Q: What does rMS-RPBEl give for Mg5ZnS2Se2Te2 [P1] (remark: doubtful: it includes the strain energy of another functional's geometry)?
A: The energy of mixing from Zn3SSeTe and Mg3SSeTe in the Cm structure is 16.87 meV/atom.

Q: What does r²SCAN+D4 give for MgZn<sub>5</sub>S<sub>2</sub>Se<sub>2</sub>Te<sub>2</sub> [P1, triclinic]?
A: The energy of mixing from Zn3SSeTe and Mg3SSeTe in the Cm structure is 19.25 meV/atom.